Simulation summary

crystal & space group & case & method & remark & enthalpy of formation [eV/atom] \\
\hline
NiCo & P4/nmm & - & DFT (r2SCAN) & - & 0.0 \\
Li2Ni3Cu3 & R-3m & SL with (m, n) = (1, 1) & SCAN+rVV10 & - & 0.0 \\
TaTiIr2Rh2Zn2 & P-4m2 & 2 + 2 superlattice & DFT-PBEsol & - & -0.7 \\
Hf4Co2NiPt & Pm & 1 + 1 superlattice & DFT-PBEsol & - & -0.6 \\
Ba3SSe2 & P-3m1 & - & DFT (LDA) & doubtful: it includes the strain energy of another functional's geometry & -2.1 \\
GaAuCuLaGe & Imm2 & SL with (m, n) = (1, 1) & hybrid DFT (HSE06) & - & -0.7 \\
MgAgSr2 & P21/m & - & vdW-DF-cx & - & -0.2 \\
In3P2As & I-4m2 & - & MACE-MPA-0 (machine-learned potential) & - & -0.2 \\
AuSrP & I-4m2 & - & r2SCAN+SOC & doubtful: it includes the strain energy of another functional's geometry & -1.0 \\
Ni3PtCo2 & Amm2 & - & DFT (LDA) & doubtful: it includes the strain energy of another functional's geometry & 0.0 \\
AuPd2Ni2 & Pmmm & SL with (m, n) = (1, 1) & DFT-PBEsol & - & 0.0 \\
IrFeHf2 & Fm-3m & - & SevenNet-0 (machine-learned potential) & - & -0.7 \\
Ir5Ta & Cmmm & - & DFT-PBEsol & - & -0.4 \\
GaAlCo4Nb2 & P4/nmm & SL with (m, n) = (2, 2) & MACE-MPA-0 (machine-learned potential) & - & -0.4 \\
MoCrAs4 & P-6m2 & SL with (m, n) = (1, 1) & DFT (r2SCAN) & - & -0.1 \\
Pd2IrFeLa2Sb4 & P4mm & SL with (m, n) = (1, 1) & optB88-vdW & doubtful: it includes the strain energy of another functional's geometry & -0.6 \\